[r2SCAN+U] NiMo(BO3)2 [R-3, #148], temperature: 300: Γ_4ph/Γ_total of heat-carrying phonons at 300 K (r2SCAN+U, BTE) = 3.3 %, mean free path at which the normalized cumulative κph reaches 0.5 at 300 K in r²SCAN+U BTE calculations = 53.1 nm, gain in phonon thermal conductivity at 300 K with a single isotope per element (r2SCAN with a Hubbard U) = 4.1 %
[r2SCAN+U] LiFe2Ga2RhO8 [P4_32_12, #96]: bulk modulus = 183 GPa
[DFT (r2SCAN)] Ca13Zr2Ir2 [I4/mmm, #139]: mass density = 2.88 g/cc, energy above the lowest-energy combination of other phases = 11 meV per atom, atomisation energy per atom = 3.32 eV/atom, total density of states (TDOS) at EF = 0.66 per eV per atom
[r2SCAN+rVV10] Sr8As5Br (100) surface [I-4, #82] (remark: perhaps lowered by a distortion): surface energy = 0.90 J m-2